Computed values

Crystal  Symmetry  Case  Method  Mean relative phonon linewidth at room temperature (BTE, r2SCAN+U) [%]  Coherence fraction κC/κL at room temperature (r2SCAN+U, BTE) [%]
K2Cu3(SeO3)4  P-1  temperature: 300  Boltzmann equation in r2SCAN+U  5.20  35.00